Simulation summary

## m-hafnium dioxide, (Sc_Hf + Sc_Hf) complex, charge -1, spin 1/2, about C1 symmetry, nucleus: Sc with 7 O at 2.06 to 2.26 Å, part of the defect, 2.14 Å from the atom with the most spin
PBEsol on HSE06 geometries results
remark: not checked against measurements; this charge is never the stable one
C_Q(⁴⁵Sc): -5.10 MHz

## α-quartz SiO₂(0001) with a geminal silanol density of 9.7 nm⁻², O atom (in a molecule with no bond to the surface; bonded to H and C; donating an H bond to O) of intact adsorbed acetic acid, coverage = 0.70/nm2
HSE06 ΔSCF on r2SCAN+rVV10 geometries results
remark: not checked against measurements
binding-energy shift ΔE_b of the O 1s photoemission peak, taking O attached to both H and C in gas-phase AcOH as zero: -0.27 eV

## surface reaction CH₃CH(CH₃)OH_ads → CH₃CH(CH₃)O_ads + H_ads on Mo(110) with 3.6 × 10¹⁴ cm⁻² of preadsorbed PF₃, simulation cell of 1.12 nm² in the surface plane
harmonic transition-state theory on optB88-vdW//rev-vdW-DF2 results
remark: the same calculation in rev-vdW-DF2 missed its lab check on clean surfaces' barriers; may be too fast, as any rise to the separated fragments isn't counted
200 °C forward rate constant, log10(k/s⁻¹): 9.3
300 °C forward rate constant, log10(k/s⁻¹): 9.9
400 °C forward rate constant, log10(k/s⁻¹): 10.4

## wurtzite gallium(III) nitride (space group P6₃mc, No. 186), (Ge_Ga + Cd_Ga) complex, charge +1, spin 1/2, about C1 symmetry, nucleus: Ge with 4 N at 1.83 to 1.89 Å, part of the defect, 3.92 Å from the atom with the most spin
r2SCAN on HSE06 geometries results
nuclear quadrupole coupling constant C_Q of ⁷³Ge: 14.4 MHz
N↑ − N↓ in the atom's Voronoi cell: -0.001 electrons

## As_Si at the coincidence-site-lattice interface between Si-terminated NiSi₂(111) and N-terminated TiN(111), substituting for Si 3.1 Å from the interface plane, one solute atom per 0.88 nm², matched at 7:12 surface cells, rotated by 10.9°, TiN strained by -2.8% and -2.8%
DFT (r2SCAN) results
remark: not checked against measurements; an idealized interface, with no sites tried inside the TiN
E_seg relative to a substitutional site in bulk NiSi₂ (negative if bound): -0.55 eV

## amorphous Ga2O3, Ga atom (bonded to 5 O; to 4 O without the defect; 3.79 Å from the defect) at an O vacancy with one H 3.0 Å away (charge -1; as H on metal; the missing O was bonded to 3 Ga; the metals nearest to the vacant site are Ga at 1.5 Å, Ga at 1.8 Å, Ga at 2.3 Å, Ga at 3.2 Å and Ga at 3.5 Å)
LAK on r2SCAN geometries results
remark: such values missed their lab check; a learned potential made the glass; metals trap two of the electrons
nuclear quadrupole coupling constant C_Q of ⁷¹Ga: 16.5 MHz

## substitutional Pd at the Si site 1.6 Å below the Ni/Si-terminated NiSi(010) surface, lattice parameters b < a < c
BEEF-vdW on rescaled rev-vdW-DF2 geometries results
remark: the same calculation in rev-vdW-DF2 missed its lab check on pure metals; a host atom moved far off its site
Pd-for-Si substitution energy vs. solid palladium and silicon: 0.57 eV
segregation energy relative to the equivalent site 5.0 Å below the surface (negative if this site is favored): -0.81 eV

## amorphous 2:1:1 indium-gallium-zinc oxide, In atom (bonded to 5 O; 2.15 Å from the defect) at an O vacancy with one H 3.7 Å away (charge -1; as H on metal; the missing O was bonded to 1 In, 1 Ga and 1 Zn; the metals nearest to the vacant site are In at 2.2 Å, In at 2.6 Å, Ga at 3.3 Å, Zn at 3.6 Å and Ga at 3.8 Å)
LAK on r2SCAN geometries results
remark: such values missed their lab check, which had only other elements; a learned potential made the glass; it may ionize in a larger cell; metals trap two of the electrons, and in HSE06 such forms are almost never as stable as charge +1; includes a lasting rearrangement of the glass
¹¹⁵In NMR quadrupolar coupling parameter C_Q: 298 MHz

## the reaction (CH3)2NNH2* → CH3N(CH2)NH2* + H* on Ir(111) precovered with 7.8 Cl per nm², 1.03 nm² cell
r2SCAN+rVV10//rev-vdW-DF2 results
remark: the same calculation in rev-vdW-DF2 missed its lab check on clean surfaces' barriers; the search may have missed a lower arrangement of the layer
forward barrier E_a,fwd, referenced to the adsorbed reactant: 0.80 eV
transition-state destabilization relative to the clean surface, both energies referenced to the gas (positive = less stable): 0.63 eV

## conversion of Ru(acac)2(CO)₂* to co-adsorbed Ru(CH₃C(O)CHC(CH₂)O)(acac)(CO)₂* and H* on Ru(0001) covered beforehand with 4.4 C₂H₅ per nm², 1.59 nm² cell, acac: acetylacetonate
optB88-vdW//rev-vdW-DF2 results
remark: the same calculation in rev-vdW-DF2 missed its lab check on clean surfaces' barriers; the layer rearranges into a higher form than its reference, and a lower one may exist; the search may have missed a lower arrangement of the layer; any barrier to entering the layer is left out
transition-state energy relative to the gas-phase reactant: -1.62 eV

## interstitial H near the interface of Hf₀.₅Zr₀.₅O₂/SiO₂ on Si(001), 1.7 Å into a-SiO₂ from interface 2 (first SiO₂-Hf₀.₅Zr₀.₅O₂ interface), bonded to 1 O for q = +1, to 2 Hf for q = -1
hybrid DFT (HSE06) results
remark: one site in one model; its depth differs with its charge; this method missed its lab check; includes rebonding
configuration-coordinate difference ΔQ between the +1 and -1 charge states: 12.1 amu^½ Å

## bare Si₀.₅Ge₀.₅(100) slab with surface dimers buckled in a p(2 × 2) pattern, C atom (bonded to 3 H and C) of intact adsorbed EtOH, coverage = 0.82/nm2
PBEsol ΔSCF on r2SCAN+rVV10 geometries results
remark: one random arrangement of the alloy
C 1s BE (vs. E_vac of the adsorbate-free surface, one-point calibration to experiment): 290.66 eV

## 3C-SiC (space group F-43m), Au on Si's site, net spin 1 μB at charge +2 and 2 μB at charge +1
hybrid DFT (HSE06) results
remark: such values missed their lab check
luminescence band width at 0 K for capture of an electron by the defect with charge +2: 0.29 eV

## indium zinc oxide (amorphous, 1 In per 2 Zn), Zn atom (bonded to 4 O; 3.51 Å from the defect) at an O vacancy holding one H (charge -1; as H on metal; the missing O was bonded to 3 In and 2 Zn; nearest metals In at 1.8 Å, Zn at 2.1 Å, In at 2.3 Å, In at 2.8 Å and Zn at 2.9 Å)
LAK on r2SCAN geometries results
remark: such values missed their lab check; a learned potential made the glass; it may ionize in a larger cell; metals trap two of the electrons, and in HSE06 such forms are almost never as stable as charge +1
⁶⁷Zn NQCC (C_Q): -17.6 MHz

## hydroxylated (0001) surface of hexagonal La₂O₃ with 10.0 OH groups per nm², surface O atom (bonded to H and 2 La; donating an H bond to O; 0.1 Å above the adsorbate-free surface's top heavy atom) beside the adsorbed product of the step O-Zr(NEtMe)3* + H2O → O-Zr(NEtMe)2(OH)* + HNEtMe (earlier: Zr(NEtMe)4 binds at O-H and loses NEtMe as HNEtMe), coverage = 0.83/nm2
r2SCAN ΔSCF on r2SCAN+rVV10 geometries results
remark: its lab check passed, but had no case like this; one of several forms of this termination; the surface is metastable, as it has a lower form; the product may have lower forms; a little less sure, as it converged slowly
O 1s BE (vs. E_vac of the adsorbate-free surface, one-point calibration to experiment): 533.47 eV

## HfZrO₄ (hafnium zirconate) (space group Pc, No. 7), S_O, O position, neighbour shell 2 Hf + 2 Zr averaging 2.19 Å, spin moment 1 μB at q = +5, 0 μB at q = +4, metastable at q = +4
DD-r2SCAN results
remark: it has rearranged away from the named sites; one charge is never the lowest (negative U); an unsure charge correction; a lower structure may be missing; the host also self-traps holes; such values missed their lab check
vertical photoionization energy for hole emission from charge state +5: 3.76 eV

## H₂O₂-induced Ge–Ge bond oxidation in a GeH₂(GeH₃)-GeH₃ cluster modeling elemental Ge under aqueous conditions, 4 additional explicit water molecules, 1 M etchant, single-step oxidation
ωB97M-V/C-PCM//B3LYP-D4 results
remark: this method missed its lab check; the change with temperature is unreliable; ωB97M-V's barriers for Ge and SiGe are far above those from measured etch rates
log10 k (Eyring, per bond, k in s⁻¹, 80 °C, 1 M etchant): -13.5

## θ-tantalum mononitride, diffusion of the Ni_Ta-Va_Ta complex, path: the lowest for long-range travel within one plane
RPBE results
remark: a rival form or path lies close; not checked against measurements
lowest principal value of the elastic dipole difference, saddle point minus orientation-averaged ground state (positive = expansive): -7.5 eV
second-largest eigenvalue of the migration dipole tensor P_sad − ⟨P_gs⟩, ground state averaged over its orientations, positive sign for dilation: 1.8 eV
ΔP_max, largest principal elastic dipole of the transition state after subtracting the orientation-averaged ground-state dipole (positive for dilatation of the crystal): 13.8 eV

## interstitial H near the interface of nitrided SiO2 on Si(110), 9.4 Å on the Si side of interface 1, coordinated by 2 Si at charge +1 and by 1 Si at charge -1
DFT (r2SCAN) results
remark: one site in one model; shallow levels aren't counted; its depth differs with its charge
stable defect charge at E_F − E_V = 0, with E_V that of Si: 1 e
equilibrium charge state at E_F = E_C in Si: -1 e

## amorphous Ga-Zn oxide (Ga:Zn = 2:1), Zn atom (neighbours O at 1.96, 1.99 and 2.36 Å; nearest metal Zn at 2.86 Å; 1.81 Å from the defect) with the most spin in its sphere at an O vacancy (charge +1; the missing O was bonded to 2 Ga and 2 Zn; nearest metals Zn at 1.8 Å, Zn at 1.8 Å, Ga at 2.1 Å, Ga at 2.4 Å and Ga at 3.5 Å)
HSE06 on r2SCAN geometries results
remark: a learned potential made the glass; this form is never the stable one in HSE06
s-channel spin population in the atom's projector augmented-wave sphere: 0.107 electrons
n_p↑ − n_p↓ within the atomic PAW sphere: 0.055 electrons
d-projected spin population within the atomic PAW sphere: 0.007 electrons

## vapor-phase oxidative addition (OA) step Pt(CH₃)₂(CO) + HBr → PtH(CH₃)₂Br(CO)
ωB97X-D3(BJ) results
remark: a species has a lower, rearranged form
Br···H distance for the cleaved bond in the product: 3.80 angstrom
BO_Mayer(Br–H) of the broken bond in the product: 0.06
d(Pt–Br) of the new bond in the product: 2.47 angstrom
MBO(Pt–Br) for the new bond in the product: 0.71
d(Pt–H) of the new bond in the product: 1.53 angstrom
MBO(Pt–H) for the new bond in the product: 0.82

## cubic NiSi₂ (nickel disilicide) (space group Fm-3m, No. 225), Mo_Si, chemical potentials bounded by the elemental phases or spontaneous vacancy formation, competing compounds not considered
DFT (r2SCAN) results
remark: not checked against measurements
Mo impurity formation energy in the Ni-rich limit, referenced to bulk Mo: 0.95 eV
Mo impurity formation energy in the Si-rich limit, referenced to bulk Mo: 1.12 eV

## RuAl(110)/Pca2_1-Hf₀.₅Zr₀.₅O₂(001)/RuAl(110) heterostructure under short-circuit boundary conditions, 8 cation planes thick, ordered alloy, CsCl-type RuAl strained to fit the film, abrupt single-domain model, polarization counted from cubic fluorite, with 1/2 O added for each outermost cation at its top interface, polarized away from the top interface, at the interface that the polarization points away from
r2SCAN+rVV10 results
remark: not checked against measurements
interfacial O–Al contact density (O in the film, Al in the electrode): 15.1 per nm²
minimum O(film)–Al(electrode) interatomic distance d_min: 1.81 angstrom
average O(film)–Al(electrode) contact distance: 1.91 angstrom
interfacial O–Ru contact density (O in the film, Ru in the electrode): 16.4 per nm²
minimum O(film)–Ru(electrode) interatomic distance d_min: 2.05 angstrom
average O(film)–Ru(electrode) contact distance: 2.23 angstrom

## pristine Cu(110), band of the symmetric Cu-O stretch of O bonded to two Cu and Mo (one mode per cell) at the reacting site after the step MoO2Cl2 → MoO2Cl* + Cl*, lateral cell size 1.1 nm²
r2SCAN+rVV10 results
remark: the product may have lower forms
mean length of the bonds involved in the stretch: 2.041 angstrom
k_∥ (Cartesian, interatomic, along the bond): 2.4 eV/Å²
share of the assigned vibration in the band: 73 %

## a bilayer of H-MoSTe (S-Mo-Te from the bottom) sliding from AbA BcB to AbA CaC stacking, sites lettered from the bottom, anions in capitals
optB86b-vdW results
remark: not checked against measurements
in-plane lattice parameter a constrained to the monolayer value: 3.339 angstrom

## O vacancy close to the GaN(0001)/HfO₂ interface, interface 2, GaN (000-1) (N face)/amorphous HfO₂, d = 1.9 Å into the HfO₂, site bonded to 2 Hf atoms, Fermi level at the VBM of GaN, against O₂ molecules
DFT (r2SCAN) results
remark: one site in one model; not checked against measurements
E_f (q = +1): 3.38 eV
E_f (q = 0): 6.17 eV
E_f (q = -1): 8.98 eV
E_f (q = -2): 12.24 eV

## wurtzite zinc(II) oxide, Pb_Zn, most stable configuration of each charge state
DD-r2SCAN results
remark: not checked against measurements
double donor level (2+/+) above E_v: 1.44 eV
pressure coefficient of the (+2/+1) transition level relative to the valence band maximum: -7 meV/GPa
pressure coefficient of the depth of the (+2/+1) charge transition level below the conduction band edge: 22 meV/GPa

## α-AlF3(01-12) at its sixfold site, reaction Al(dmae)* + 2 F* → Al vacancy + AlF2(dmae)(g) (dmae = 2-dimethylaminoethoxide) at a top Al atom (originally bonded to 6 F), 1.92 nm² cell
rev-vdW-DF2//r2SCAN+rVV10 results
remark: not checked against measurements
desorption energy of the volatile etch product: 4.74 eV

## bixbyite yttrium(III) oxide, (Oᵢ + Al_Y) complex, charge 0, on the Y site with 6 O at 2.25 to 2.33 Å, atom: O with 1 O at 1.49 Å, 1 Al at 1.92 Å and 2 Y at 2.46 to 2.61 Å, part of the defect
DFT (r2SCAN) results
ground-state q_Bader(O): -0.82 e
change in O Bader charge relative to the perfect crystal: 0.65 e

## zinc-blende GaP (space group F-43m), N on P's site next to a vacancy of P, charge 0, spin 1/2, about C1 symmetry, nucleus: Ga with 1 N at 2.06 Å and 2 P at 2.44 to 2.45 Å, with the most spin
hybrid DFT (HSE06) results
remark: this charge is never the stable one; the isotropic part lacks core polarization
⁶⁹Ga A-tensor eigenvalue of least magnitude: 2260 MHz
intermediate-magnitude principal value of the ⁶⁹Ga hyperfine tensor: 2267 MHz
largest-magnitude principal value of the ⁶⁹Ga hyperfine tensor: 2468 MHz

## single In adatom on Si(100)-(2×1):H (1 H per Si dimer atom)
transition-state theory on r2SCAN+rVV10 results
remark: this method missed its lab check on barriers; may depend on the cell and k-mesh
site-to-site jump frequency per path along the second-easiest direction at 25 °C: 1.3e+06 s⁻¹
site-to-site jump frequency per path along the second-easiest direction at 100 °C: 1.8e+07 s⁻¹
site-to-site jump frequency per path along the second-easiest direction at 250 °C: 3.8e+08 s⁻¹
site-to-site jump frequency per path along the second-easiest direction at 400 °C: 2e+09 s⁻¹

## gallium zinc oxide (amorphous, 1 Ga per 2 Zn), O atom (bonded to 2 Ga; to 2 Ga and 1 Zn without the defect; 1.49 Å from the defect) at interstitial H (charge +1; as a hydroxyl; nearest metals Ga at 2.3 Å, Zn at 2.4 Å, Ga at 2.4 Å, Ga at 2.6 Å and Zn at 2.7 Å)
DFT (r2SCAN) results
remark: not checked against measurements; a learned potential made the glass; without the cell's charged background, about 0.2 eV higher per unit of positive charge; with the core hole its sign may differ
initial-state O 1s core-level binding energy shift relative to the O average in the defect-free film: -0.33 eV
initial-state O 1s core-level shift (CLS) from the same atom's binding energy in the pristine structure: 0.00 eV